Calculated properties

We ran HSE06 on r²SCAN geometries on an In atom (bonded to 6 O at 2.08 to 2.36 Å) in underdense amorphous InGaZnO4 of density 5.53 g/cm³ (no defects, quench #8) (remark: such values missed their lab check, which had only other elements; a learned potential made the glass) and found that its C_Q(¹¹⁵In) is -163 MHz.